r²SCAN predicts that YAl2 [P63/mmc] has a ⟨q_Bader⟩(Y) of 1.38 e and a ⟨q_Bader⟩(Al) of -0.69 e.
r²SCAN+rVV10 gives Sr2GaSnBi [Pmmn] a ⟨q_Bader⟩(Sr) of 1.39 e, a ⟨q_Bader⟩(Ga) of -0.32 e, a ⟨q_Bader⟩(Sn) of -1.04 e and a ⟨q_Bader⟩(Bi) of -1.42 e.
r²SCAN gives AgIn2Sn intermetallic [P-3m1] a ⟨q_Bader⟩(Ag) of -0.42 e, a ⟨q_Bader⟩(In) of 0.28 e and a ⟨q_Bader⟩(Sn) of -0.13 e.
r²SCAN+U gives titanium oxide (Ti11O14) [P-1] a ⟨q_Bader⟩(Ti) of 1.81 e and a ⟨q_Bader⟩(O) of -1.42 e.
r²SCAN+rVV10 gives indium tin arsenide (InSn4As5) [R3m] a ⟨q_Bader⟩(In) of 0.82 e, a ⟨q_Bader⟩(Sn) of 0.68 e and a ⟨q_Bader⟩(As) of -0.70 e.
r²SCAN gives CaMg2Pt2 [P4/mbm] a ⟨q_Bader⟩(Ca) of 1.33 e, a ⟨q_Bader⟩(Mg) of 1.57 e and a ⟨q_Bader⟩(Pt) of -2.23 e.
r²SCAN predicts that Zr3Ni8Al intermetallic [R3m] has a ⟨q_Bader⟩(Zr) of 1.50 e, a ⟨q_Bader⟩(Ni) of -0.67 e and a ⟨q_Bader⟩(Al) of 0.84 e.
r²SCAN+rVV10 predicts that C3H16F7N [P63] has a ⟨q_Bader⟩(C) of 0.26 e, a ⟨q_Bader⟩(H) of 0.36 e, a ⟨q_Bader⟩(N) of -1.08 e and a ⟨q_Bader⟩(F) of -0.78 e.
r²SCAN+rVV10 gives cesium barium protactinium sulfide (Cs3Ba2PaS6) [C2/m] a ⟨q_Bader⟩(Cs) of 0.79 e, a ⟨q_Bader⟩(Ba) of 1.47 e, a ⟨q_Bader⟩(Pa) of 2.37 e and a ⟨q_Bader⟩(S) of -1.28 e.
r²SCAN+rVV10 gives pentahydroborite (CaB2O(OH)6·2H2O) a ⟨q_Bader⟩(Ca) of 1.66 e, a ⟨q_Bader⟩(H) of 0.63 e, a ⟨q_Bader⟩(B) of 2.44 e and a ⟨q_Bader⟩(O) of -1.42 e.
r²SCAN predicts that iron aluminum boride (Fe6AlB2) [Immm] has a ⟨q_Bader⟩(Fe) of -0.01 e, a ⟨q_Bader⟩(Al) of 1.68 e and a ⟨q_Bader⟩(B) of -0.80 e.
r²SCAN predicts that neptunium disilicide [I4_1/amd] has a ⟨q_Bader⟩(Np) of 1.32 e and a ⟨q_Bader⟩(Si) of -0.66 e.
r²SCAN predicts that CeMnON [Pmc21] has a ⟨q_Bader⟩(Ce) of 1.85 e, a ⟨q_Bader⟩(Mn) of 1.23 e, a ⟨q_Bader⟩(O) of -1.37 e and a ⟨q_Bader⟩(N) of -1.71 e.
r²SCAN+rVV10 predicts that radium protactinium sulfide (RaPa2S6) [P-31m] has a ⟨q_Bader⟩(Ra) of 1.62 e, a ⟨q_Bader⟩(Pa) of 2.37 e and a ⟨q_Bader⟩(S) of -1.06 e.
r²SCAN gives Ac6TcO12 [R-3] a ⟨q_Bader⟩(Ac) of 2.25 e, a ⟨q_Bader⟩(Tc) of 2.53 e and a ⟨q_Bader⟩(O) of -1.34 e.
r²SCAN gives FeB-type manganese monoboride a ⟨q_Bader⟩(Mn) of 0.69 e and a ⟨q_Bader⟩(B) of -0.69 e.
r²SCAN gives LuNbO4 [P2/c] a ⟨q_Bader⟩(Lu) of 2.28 e, a ⟨q_Bader⟩(Nb) of 2.83 e and a ⟨q_Bader⟩(O) of -1.28 e.
r²SCAN gives yttrium zirconate [Fd-3m] a ⟨q_Bader⟩(Y) of 2.29 e, a ⟨q_Bader⟩(Zr) of 2.68 e and a ⟨q_Bader⟩(O) of -1.42 e.
r²SCAN+U+rVV10 predicts that strontium manganese chloride (Sr2MnCl6) [P2_1/c] has a ⟨q_Bader⟩(Sr) of 1.65 e, a ⟨q_Bader⟩(Mn) of 1.43 e and a ⟨q_Bader⟩(Cl) of -0.79 e.
r²SCAN gives Y2NiAu [Amm2] a ⟨q_Bader⟩(Y) of 1.61 e, a ⟨q_Bader⟩(Ni) of -1.38 e and a ⟨q_Bader⟩(Au) of -1.85 e.
r²SCAN gives CaAg2PuS4 [I-4m2] a ⟨q_Bader⟩(Ag) of 0.50 e, a ⟨q_Bader⟩(Ca) of 1.50 e, a ⟨q_Bader⟩(Pu) of 1.94 e and a ⟨q_Bader⟩(S) of -1.11 e.
r²SCAN predicts that Lu3BC3 [Cmcm] has a ⟨q_Bader⟩(Lu) of 1.81 e, a ⟨q_Bader⟩(B) of 1.64 e and a ⟨q_Bader⟩(C) of -2.35 e.
r²SCAN+rVV10 predicts that dithallium tritelluride [Cc] has a ⟨q_Bader⟩(Tl) of 0.46 e and a ⟨q_Bader⟩(Te) of -0.30 e.
r²SCAN gives lanthanum platinum zinc germanide (LaPtZnGe2) [P4/nmm] a ⟨q_Bader⟩(La) of 1.60 e, a ⟨q_Bader⟩(Pt) of -1.30 e, a ⟨q_Bader⟩(Zn) of 0.05 e and a ⟨q_Bader⟩(Ge) of -0.18 e.